Simulation summary

formula  system  method  remark  result
α-cristobalite SiO2(101) with 4.9 single silanols per nm²  C atom (in C5H5Ni; bonded to H, 2 C and Ni; one of 5 alike) of the adsorbed product of the step O-H* + NiCp2 → O-Ni(C5H5)* + CpH, coverage 0.61 per nm²  r2SCAN+rVV10  the product may have lower forms  C–H bond length 1.08 Å; C-C bond distance 1.42 Å; C–Ni bond length 2.13 Å; Δz above the uppermost heavy atom of the adsorbate-free surface 1.8 Å
hydroxyl-covered α-Al2O3(1-102) bearing 4.1 bridging and 4.1 terminal OH per nm²  C atom (in C5H7O2; bonded to 3 H and C; one of 2 alike) of reacted acetylacetone (enol) (split into C5H7O2 (on Al) and H (on O)), areal coverage of 0.82 per square nanometer  r2SCAN+rVV10  other products may be lower  C–H bond length 1.09 Å; C-C bond distance 1.51 Å; Δz above the uppermost heavy atom of the adsorbate-free surface 2.5 Å